First-principles data

Task: estimate the hybrid DFT (HSE06) result for KScTe₂ (P-3m1).
Answer: theoretical smallest direct gap 2.064 eV

Task: estimate the DFT (PBEsol) result for CuCdLa₂ (P4/mmm).
Answer: resistivity times mean free path, ρλ (mean over directions) 12.18 10⁻¹⁶ Ω m², resistivity times mean free path, ρλ (in the basal plane) 11.42 10⁻¹⁶ Ω m², resistivity times mean free path, ρλ (along c) 14.05 10⁻¹⁶ Ω m², Poisson's ratio (Hill average) 0.356, longitudinal speed of sound in a polycrystal 3.235 km/s and transverse speed of sound in a polycrystal 1.530 km/s